Simulation summary

Task: estimate the GW (G₀W₀@LDA) result for 1T-HfS2 [P-3m1].
Answer: theoretical smallest direct gap 2.830 eV